Computed values

With r²SCAN, we obtain for Mn3CoSi4 (R3) an energy of formation of -0.33 eV per atom.
With r²SCAN+D4, we obtain for AgScP₂Se₆ (P-31c) an energy of formation of -0.64 eV per atom.
With r²SCAN, we obtain for SrMnSbF (P4/nmm) an energy of formation of -2.06 eV per atom.
With r²SCAN+rVV10, we obtain for alpha-PdBi₂ an energy of formation of -0.21 eV per atom.